Calculated properties

compound; symmetry; system; theory; net magnetic moment μ [μB/atom]
tetragonal BaTi2Sb2S; P4/mmm; +1.6% [001] uniaxial strain, lateral dimensions fixed; PBEsol; 0.28
orthorhombic Ru-Co-Ni compound Ru3Co4Ni; Amm2; -; revPBE; 0.74